DFT results

[LAK on r2SCAN geometries] amorphous form of InGaZnO4, O atom (bonded to 2 In, 1 Ga and 1 Zn; to 2 In and 1 Ga without the defect; 2.56 Å from the defect) at interstitial H (charge -1; as H on metal; nearest metals Ga at 1.6 Å, Ga at 2.1 Å, Zn at 3.3 Å, In at 3.3 Å and Ga at 3.3 Å) (remark: such values missed their lab check; a learned potential made the glass; usually not the lowest form at this charge): oxygen-17 quadrupolar coupling C_Q = 4.04 MHz